Al substituting for Sn (site 1 of 2) in Ba2AuSn3 (Fmmm) (1 in 12) was studied in PET-OMat-S (machine-learned potential), where its substitution energy E$_{sub}$ equals 0.34 eV.
O4 Se1 Te1 (Pmc2$_1$) was studied in GW (G₀W₀@r2SCAN), where its 50th-percentile optical transition energy equals 8.447 eV.
Within HSE, a neutral V-on-Mo antisite (site 2 of 3) in VMo7 (R-3m) (32-atom cell, V-rich) (remark: doubtful: it includes the strain energy of another functional's geometry) is found to have an energy of formation of -0.40 eV.
Within GGA-PBEsol, the point defect Au$_{Mg}$ (site 2 of 3) in Mg3 Mo1 O6 (R3) (dopant: Au, 8.33%) (remark: doubtful) is found to have a calculated widest DOS gap near the Fermi level E$_F$ of 0.944 eV.
Na2 Pb2 S3 (C2/m) was studied in LDA, where its volume equals 27.3 Å^3/atom.
Within mBEEF, Ta2CuCo3Al3 (Amm2) is found to have a calculated bandgap energy of 0.00 eV.
Within r2SCAN+SOC, the (100) face of In1 Pt2 Y2 (P4/mbm) (3.8 Å thick) is found to have a surface energy per unit area of 1.41 J/m².
Within HSE, the (110) face of Ag1 Cs2 F6 Sc1 (Fm$\bar{3}$m) (9.5 Å thick) is found to have an avg. NN distance r$_{NN}$ of 2.255 Å, a vertical distance between the film's topmost and bottommost nuclei of 8.938 Å and a minimum nearest-neighbour distance of 1.945 Å.
Within GGA-PBEsol, the point defect Va$_{Te}$[0] in Cs3 F1 O4 Te1 (P$\bar{4}$3m) (36-atom supercell) is found to have a calculated widest DOS gap near the Fermi level E$_F$ of 2.022 eV and a calculated highest occupied to lowest unoccupied eigenvalue gap of 2.022 eV.
A neutral S interstitial in CdZn5S5Se (Cm) (36-atom cell, from the pure elements) was studied in WC (remark: doubtful: it includes the strain energy of another functional's geometry), where its energy of formation equals 1.52 eV.
Cu5 Ga1 Zn2 (I4/mmm) was studied in GGA-PBEsol, where its volume equals 12.2 Å^3/atom.
Al3 Ga4 P7 (I$\bar{4}$m2) was studied in PET-OMat-S (machine-learned potential), where its formation energy equals -0.51 eV per atom.
Within r2SCANh, Al6 As5 Ga2 Sb3 (Cm) is found to have a calculated widest DOS gap near the Fermi level E$_F$ of 0.936 eV and a calculated highest occupied to lowest unoccupied eigenvalue gap of 0.936 eV.
Within GGA-PBEsol, Mg4ZnGa (P4/mmm) is found to have a formation energy of -0.06 eV per atom.
Within MACE-MPA-0 (machine-learned potential), the point defect Sn$_{Sb}$ (3-fold site) in As1 Sb2 Se2 (C2/m) (1 in every 12 substituted) (remark: doubtful: it includes the strain energy of another functional's geometry) is found to have a substitution energy E$_{sub}$ of -0.06 eV.
Within PET-OMAD-S (machine-learned potential), the (100) face of Nb1 W2 (Cmmm) (9.6 Å thick) is found to have a surface energy per unit area of 3.68 J/m².